Computed values

Q: What does Boltzmann equation in PET-MAD, on a structure that the potential relaxed and DFT didn't give for HgIn2SnP4 [I-42m] (temperature: 300, grain: 50)?
A: The mean phonon thermal conductivity κph at 300 K and 50 nm grain size from the Boltzmann transport equation with a machine-learned interatomic potential is 3.07 W/(m K).

Task: estimate the Boltzmann equation in PET-MAD, on a structure that the potential relaxed and DFT didn't result for lithium calcium aluminum antimonide (LiCaAlSb2) [P3m1] (temperature: 300, grain: 50).
Answer: mean phonon thermal conductivity κph at 300 K and 50 nm grain size from the Boltzmann transport equation with a machine-learned interatomic potential 2.92 W/(m K)

Task: estimate the Boltzmann equation in PET-MAD, on a structure that the potential relaxed and DFT didn't result for Ru3Sn4Sb3 [Im-3m] (temperature: 300, grain: 50).
Answer: mean phonon thermal conductivity κph at 300 K and 50 nm grain size from the Boltzmann transport equation with a machine-learned interatomic potential 1.78 W/(m K)

Q: What does Boltzmann equation in PET-MAD, on a structure that the potential relaxed and DFT didn't give for RuGa2 [Fddd] (temperature: 300, grain: 50)?
A: The mean phonon thermal conductivity κph at 300 K and 50 nm grain size from the Boltzmann transport equation with a machine-learned interatomic potential is 4.13 W/(m K).

Q: What does Boltzmann equation in PET-MAD, on a structure that the potential relaxed and DFT didn't give for SnMgScLi2Sb [R3m] (temperature: 300, grain: 50)?
A: The mean phonon thermal conductivity κph at 300 K and 50 nm grain size from the Boltzmann transport equation with a machine-learned interatomic potential is 3.11 W/(m K).

Task: estimate the Boltzmann equation in PET-MAD, on a structure that the potential relaxed and DFT didn't result for Al2HgGeAs4 [I-42m] (temperature: 300, grain: 50).
Answer: mean phonon thermal conductivity κph at 300 K and 50 nm grain size from the Boltzmann transport equation with a machine-learned interatomic potential 3.12 W/(m K)

Task: estimate the Boltzmann equation in PET-MAD, on a structure that the potential relaxed and DFT didn't result for ordered Cd0.5Zn0.5Se [P-4m2] (temperature: 300, grain: 50).
Answer: mean phonon thermal conductivity κph at 300 K and 50 nm grain size from the Boltzmann transport equation with a machine-learned interatomic potential 3.01 W/(m K)

Task: estimate the Boltzmann equation in PET-MAD, on a structure that the potential relaxed and DFT didn't result for potassium yttrium telluride (KYTe2) [R-3m] (temperature: 300, grain: 50).
Answer: mean phonon thermal conductivity κph at 300 K and 50 nm grain size from the Boltzmann transport equation with a machine-learned interatomic potential 2.21 W/(m K)